We ran r2SCAN on an O vacancy with added H near the interface of amorphous SiO2 on β-Ga2O3(-201) (1.0 Å into the β-Ga2O3 from interface 1) (remark: one site in one model; the passivant doesn't stay bonded at the defect; its depth differs with its charge; not checked against measurements) and found that its binding energy (positive if bound) relative to interstitial H 5.2 Å into the β-Ga2O3 (Fermi level at the CBM of β-Ga2O3) is 1.16 eV.